PBEsol gives a sheet of Ge2SeTe (P21/m) (1 layer) (remark: doubtful: it includes the strain energy of another functional's geometry) a ΔH<sub>f</sub> of -0.1 eV per atom.

PBE gives the (11-20) face of rhombohedral ordered AlP<sub>0.5</sub>As<sub>0.5</sub> (R-3m, no. 166) (9.1 Å film) a surface energy σ of 0.8 J m⁻².

PBEsol predicts that the (010) face of orthorhombic Cd<sub>2</sub>SnO<sub>4</sub> (5.0 Å film) has a surface energy σ of 0.9 J m⁻².

LDA predicts that the (100) face of B27 TiSi (9.8 Å film) has a density of states N(E) averaged over approximately E<sub>F</sub> ± 0.2 eV of 0.611 states/eV per atom.

PET-OMAD-S (machine-learned potential) gives orthorhombic ordered Hf<sub>0.5</sub>Zr<sub>0.5</sub>N (Pmmn, no. 59) (remark: without LO-TO splitting) an ω<sub>max</sub>(Γ) of 638 1/cm.

PBEsol predicts that S substituting for Se in a sheet of HfSeTe (1 in 12) has a work function of 4.8 eV.

r2SCAN gives the W<sub>Nb</sub> defect in cubic Ta<sub>2</sub>NbIr (Fm-3m, no. 225) (1 in 8) a cell length a of 6.437 Å, an average distance from the dopant site to its 8 nearest neighbors of 2.777 Å and a ΔV/V (per-atom volumes) of -0.110 %.

r2SCAN gives the Pt<sub>Au</sub> defect in MgCu2-type NaAu<sub>2</sub> (6.25% Pt) (remark: doubtful) a density of states N(E) averaged over approximately E<sub>F</sub> ± 0.4 eV of 0.261 states/eV per atom.

PW91 gives the (110) face of rock-salt ZrN (11.4 Å film) (remark: doubtful: it includes the strain energy of another functional's geometry) a surface energy σ of 2.6 J m⁻².

PBE predicts that a sheet of trigonal ordered InSe<sub>0.5</sub>S<sub>0.5</sub> (P-3m1, no. 164) (1 layer) (remark: doubtful) has a CBM depth below vacuum of 4.7 eV.

PBE gives rhombohedral Ge<sub>4</sub>SnSiN<sub>8</sub> (R3m, no. 160) a cell volume per atom of 10 A^3/atom.

PBEsol gives trigonal Al<sub>2</sub>Ni (P-3m1, no. 164) a cell volume per atom of 14 A^3/atom.

r2SCAN predicts that Al2In2P2AsSb (Pmm2) (remark: doubtful: it includes the strain energy of another functional's geometry) has a ΔE<sub>mix</sub> vs. Pmm2 In<sub>4</sub>P<sub>2</sub>AsSb and Pmm2 Al<sub>4</sub>P<sub>2</sub>AsSb of 13.78 meV per atom.

PBE predicts that the neutral Va<sub>P</sub> defect (site 3 of 6) in trigonal InGa<sub>3</sub>Al<sub>2</sub>P<sub>6</sub> (P3m1, no. 156) (36-atom cell, from the pure elements) has a formation energy E<sub>f</sub> of 3.3 eV.

PET-OMAD-S (machine-learned potential) gives tetragonal ordered Sc<sub>0.8</sub>In<sub>0.2</sub>N (I4/mmm, no. 139) (remark: without LO-TO splitting) an ω<sub>max</sub>(Γ) of 630 1/cm.

LDA predicts that Zn substituting for Al (site 2 of 2) in defect chalcopyrite CdAl2Te4 (I-4) (1 in 10) (remark: doubtful) has a total magnetization of the cell of 0.000 μ_B and a largest atomic spin magnetic moment of 0.000 μ_B.